First-principles data

* orthorhombic potassium niobium oxide, (010) surface plane: r2SCAN+rVV10 surface energy σ 1.20 J/m2
* BaBe$_{2}$N$_{2}$ (space group I4/mcm): DFT (r2SCAN) r2SCAN electronic dielectric constant 5.08